| Crystal | Case | Functional | Remark | Result |
|---|---|---|---|---|
| a-InGaZnO$_{4}$ (cooling rate 270 K/ps) | Zn atom (bonded to 4 O at 1.85 to 2.09 Å), melt-quench model no. 2, without defects | r2SCAN with semicore states | such values missed their lab check; a learned potential made the glass | ⁶⁷Zn quadrupole coupling C_Q (eQV_zz/h) -39.1 MHz |
| In-Ga-Zn oxide (amorphous, 4:2:3 metal atomic ratio) | Zn atom (bonded to 5 O; to 4 O without the defect; 3.64 Å from the defect) at interstitial H (charge -1; as H on metal; nearest metals In at 1.7 Å, In at 2.1 Å, Zn at 2.9 Å, Ga at 3.0 Å and In at 3.1 Å) | r2SCAN | such values missed their lab check; a learned potential made the glass; usually not the lowest form at this charge | ⁶⁷Zn quadrupole coupling C_Q (eQV_zz/h) 20.0 MHz; quadrupole asymmetry parameter η 0.48 |
| In-Ga-Zn oxide (amorphous, 1:3:2 metal atomic ratio) | Zn atom (bonded to 4 O; 2.45 Å from the defect) at interstitial H (charge +1; as a hydroxyl; nearest metals Zn at 2.4 Å, Zn at 2.5 Å, In at 2.6 Å, Ga at 2.6 Å and In at 2.7 Å) | LAK on r2SCAN geometries | such values missed their lab check; a learned potential made the glass | ⁶⁷Zn quadrupole coupling C_Q (eQV_zz/h) 28.4 MHz |
| amorphous indium zinc oxide with an atomic In:Zn ratio of 1:3 | Zn atom (bonded to 4 O at 1.91 to 2.13 Å), melt-quench model no. 3, without defects | r2SCAN with semicore states | such values missed their lab check; a learned potential made the glass | ⁶⁷Zn quadrupole coupling C_Q (eQV_zz/h) 20.2 MHz |
| amorphous indium zinc oxide with an atomic In:Zn ratio of 1:5 | Zn atom (bonded to 4 O; 3.47 Å from the defect) at interstitial H (charge +1; as a hydroxyl; nearest metals Zn at 2.4 Å, Zn at 2.4 Å, Zn at 2.4 Å, Zn at 2.5 Å and Zn at 2.5 Å) | r2SCAN | such values missed their lab check; a learned potential made the glass | ⁶⁷Zn quadrupole coupling C_Q (eQV_zz/h) -17.2 MHz; quadrupole asymmetry parameter η 0.86 |
| In-Ga-Zn oxide (amorphous, 2:1:1 metal atomic ratio) | Zn atom (bonded to 4 O; 3.95 Å from the defect) at an O vacancy holding one H (charge -1; as H on metal; the missing O was bonded to 1 In, 1 Ga and 1 Zn; nearest metals In at 2.2 Å, In at 2.6 Å, Ga at 3.3 Å, Zn at 3.6 Å and Ga at 3.8 Å) | HSE06 on r2SCAN geometries | such values missed their lab check; a learned potential made the glass; it may ionize in a larger cell; metals trap two of the electrons, and in HSE06 such forms are almost never as stable as charge +1; includes a lasting rearrangement of the glass | ⁶⁷Zn quadrupole coupling C_Q (eQV_zz/h) 28.7 MHz |
| amorphous In-Zn oxide (In:Zn = 1:1) | Zn atom (neighbours O at 2.01, 2.01, 2.03 and 2.05 Å; H at 1.78 Å; nearest metal Zn at 2.72 Å; 1.78 Å from the defect) at interstitial H (charge -1; as H on metal; nearest metals Zn at 1.8 Å, In at 1.9 Å, Zn at 2.0 Å, Zn at 3.0 Å and In at 3.1 Å) | HSE06 on r2SCAN geometries | such values missed their lab check; a learned potential made the glass; it may ionize in a larger cell; usually not the lowest form at this charge | ⁶⁷Zn quadrupole coupling C_Q (eQV_zz/h) 16.6 MHz; quadrupole asymmetry parameter η 0.23 |
| In-Ga-Zn oxide (amorphous, 5:1:6 metal atomic ratio) | Zn atom (bonded to 5 O; 3.23 Å from the defect) at interstitial H (charge -1; as H on metal; nearest metals In at 1.9 Å, In at 1.9 Å, In at 2.8 Å, Zn at 3.0 Å and Zn at 3.2 Å) | r2SCAN | such values missed their lab check; a learned potential made the glass; usually not the lowest form at this charge | ⁶⁷Zn quadrupole coupling C_Q (eQV_zz/h) -19.3 MHz; quadrupole asymmetry parameter η 0.70 |